With TASK, we obtain for GaB₂N₂P (Fmm2, #42) a calculated band gap of 2.13 eV.

Calculations on Ir₂I₅Br (Cm, #8) with rVV10 yield a mean electron effective mass of 0.77 m_e.

With MEAM (force field), we obtain for PtCu (Cmmm, #65) an energy relative to the Pmmn structure of -4.36 meV/atom.

With DFT (r2SCAN), we obtain for Zr₃NiO (Cmcm, #63) (uniaxial strain ε = +1% along [100]) a lattice constant a of 3.369 Å, a lattice constant b of 10.91 Å, a lattice constant c of 8.768 Å, a density of 7.181 g/cm³, a mean distance to the nearest neighbour of 2.371 Å and a shortest distance from Ni to its first shell of neighbours of 2.655 Å.

Calculations on Zn7HgSe7Te (P3m1) (+2% uniaxial strain along [0001]) with MVS yield a calculated smallest direct gap of 1.346 eV.

Calculations on Sr₂LaTaO₆ (R3̄, #148) (fixed Ba₂LaTaO₆ cell) with DFT (r2SCAN) yield an elastic constant C33 of 172.1 GPa, an elastic constant C44 of 46.53 GPa, a Poisson's ratio (Hill average) of 0.280, a longitudinal speed of sound in a polycrystal of 5.257 km/s, a transverse speed of sound in a polycrystal of 2.906 km/s and an elastic Debye temperature of 381.0 K.

With DFT (r2SCAN), we obtain for Sc3GaO6 (R3) a volume of 11.2 Å³/atom.

With DFT-PBEsol, we obtain for MnPd5Co6 (Cmmm) a density of 10.39 g/cm³, a mean distance to the nearest neighbour of 2.583 Å, a lattice constant a of 3.681 Å, a lattice constant b of 11.03 Å, a lattice constant c of 7.404 Å and a mean distance from the Pd site to its 12 nearest neighbours of 2.610 Å.

Calculations on MgZnSSe (P2/m, #10) with SOGGA11 yield a density of states within about 0.2 eV of the Fermi level of 0.128 states/eV per atom.

With DFT-PBEsol, we obtain for PrNiSi (I4₁md, #109) a net magnetic moment of 0.63 μB/atom.

Calculations on Ga2AlB2As5 (R3m) (R3m order with 30% unlike pairs) with DFT (r2SCAN) yield a mean electron effective mass of 0.23 m_e.

With DFT (r2SCAN), we obtain for SnGe₅N₈ (F4̄3m, #216) a calculated band gap of 2.18 eV.

With DFT-PBEsol, we obtain for wurtzite LiBr (at 3 GPa) a static dielectric constant of 4.4. Experimentally, LiBr (Fm-3m) at ambient pressure has a static permittivity of 13.25.

Calculations on K₂InYI₆ (R3, #146) with hybrid DFT (HSE06) yield a density of 3.607 g/cm³, a mean distance to the nearest neighbour of 3.177 Å, a lattice constant a of 8.623 Å, a lattice constant c of 22.37 Å and a mean distance from the Y site to its 6 nearest neighbours of 3.039 Å.

Calculations on Pd₂Co₃Pt₂Ni (I4̄m2, #119) with DFT (r2SCAN) yield a spin polarisation near the Fermi level of -69.54 % and a largest spin moment on one atom of 2.251 μB.

With MACE-MPA-0 (machine-learned potential), we obtain for V₃B₄ (Immm, #71) (uniaxial strain ε = +3% along [001]) an energy relative to the unstrained cell of 14.25 meV/atom and a uniaxial stress, positive in tension of 17.44 GPa.

With PET-OMAD-S (machine-learned potential), we obtain for YZr₂Au₃ (P4/mmm, #123) a volume of 20.3 Å³/atom.

With DFT (r2SCAN), we obtain for Mg3Cd2ZnSe6 (P-4m2) a hole mass (harmonic mean over directions) of 0.433 m_e.

Calculations on Lu6O3N2 (C2/m) with hybrid DFT (HSE06) yield a volume of 14.4 Å³/atom.

With vdW-DF, we obtain for SnH₈ (I4̄m2, #119) (at 1 GPa) a volume of 13.1 Å³/atom.

Calculations on Be2Hg2ZnTe5 (I-4m2) with hybrid DFT (HSE06) yield a calculated smallest direct gap of 1.476 eV.

With r2SCAN+D3(BJ), we obtain for C2H6Mg (P21/c) a volume of 8.3 Å³/atom.

With hybrid DFT (HSE06), we obtain for Ag₅Pt₅Sn₂ (Pmmm, #47) a density of states within about 0.4 eV of the Fermi level of 0.321 states/eV per atom.

With optPBE-vdW, we obtain for CdZn4S2Se3 (R3m) (+1.2% biaxial strain in the (0001) plane) a hole mass (harmonic mean over directions) of 0.261 m_e.

With r2SCAN+SOC, we obtain for Hf₃Ga₂ (P4/mbm, #127) a calculated band gap of 0.00 eV.

With DFT-PBEsol, we obtain for Ti₈Ir (I4/mmm, #139) (at 12 GPa) a volume of 14.7 Å³/atom.

Calculations on HfZrTi₂O₈ (Cm, #8) ((001) plane strained biaxially by -2.4%) with DFT-PBEsol yield a hole mass (harmonic mean over directions) of 1.782 m_e, an energy relative to the unstrained cell of 9.554 meV/atom and a mean in-plane stress, positive in tension of -4.123 GPa.

Calculations on Fe2O3 (Ia-3) with DFT-PBEsol (remark: doubtful) yield a lowest optical phonon at the zone centre (negative if imaginary) of -273.5 cm⁻¹.

With DFT-PBEsol, we obtain for MgIn2Te4 (Ama2) a bulk modulus of 24 GPa.

With hybrid DFT (HSE06), we obtain for MoNi₇ (P6̄m2, #187) ((0001) plane strained biaxially by +0.5%) a calculated band gap of 0.00 eV.

Calculations on KErO₂ (R3̄m, #166) (uniaxially strained by +1.6% along [0001], zero transverse strain) with DFT (r2SCAN) yield a largest spin moment on one atom of 2.923 μB.

With HSE12s+SOC, we obtain for Sr4Au3Sb (I4/mmm) (+2% biaxial strain in the (001) plane) a volume of 30.4 Å³/atom.